Computed values

- (-111)-oriented monoclinic HfO2 after surface hydroxylation (2.3 × 10¹⁴ terminal and 2.3 × 10¹⁴ bridging OH groups/cm²), surface Hf atom (bonded to 6 O, and to O of the adsorbate; 1.5 Å below the adsorbate-free surface's top heavy atom; one of 2 alike) beside intact adsorbed Ti(OiPr)4, surface coverage 0.57 nm⁻²: PBEsol ΔSCF on r2SCAN+rVV10 geometries (remark: its lab check passed, but had no case like this; its calibration, in a metal, may not carry over; less sure for a transition metal in a compound) core-level Hf 4f7/2 binding energy (from the vacuum level of the adsorbate-free surface, calibrated to one measured line) 20.94 eV